Simulation summary

optB88-vdW//rev-vdW-DF2 predicts that the reaction Ti(NH3)F4* → Ti(NH3)F3* + F* on N/Ti-terminated TiN(100) (remark: the same calculation in rev-vdW-DF2 missed its lab check) has an activation energy (E$_a$) relative to the adsorbed reactant state of 1.48 eV. harmonic transition-state theory on RPBE//rev-vdW-DF2 predicts that the reaction Ti(N(CH3)2)4* → Ti(N(CH3)2)3* + N(CH3)2* on Si-terminated C54-TiSi2(111) precovered with 8.8 Si per nm² (in-plane cell area 1.82 nm²) (remark: the barrier may be far too high, as the path may not begin at the reactant's lowest pose; the search may have missed a lower arrangement of the layer; DFT didn't follow the whole path; the reactant is unbound in this method, so this means little) has a log10 k$_f$(200 °C) in s⁻¹ of 6.4, a log10 k$_f$(300 °C) in s⁻¹ of 7.7 and a log10 k$_f$(400 °C) in s⁻¹ of 8.6. optB88-vdW//r2SCAN+rVV10 predicts that the reaction Hf(NMe2)4 → Hf(NMe2)3* + NMe2* (Hf(NMe2)4 = tetrakis(dimethylamido)hafnium) at a full inhibitor layer of ethanol (bound by EtOH → C2H5O* + ½ H2; 4.7 per nm²) on bare Cu(111) slab (A = 1.48 nm² per cell) (remark: not checked against measurements; from a constrained structure, not a true saddle; includes a rearrangement of the surface; the inhibitors move aside, over an unknown barrier) has an apparent barrier (transition state vs. separated reactants) of 0.32 eV and a ΔE‡ (from the adsorbed state) of 1.15 eV. LAK ΔSCF on r2SCAN geometries predicts that amorphous In-Ga-O with In:Ga = 3:1 (quenched sample no. 4, free of defects) (remark: such values missed their lab check; a learned potential made the glass) has a shift of the mean ΔBE (O 1s − In 3d) from its value in crystalline In$_2$O$_3$ of -0.01 eV and a Δ[E$_B$(O 1s) − E$_B$(Ga 2p)] (mean binding energies, relative to crystalline β-Ga$_2$O$_3$) of -0.30 eV.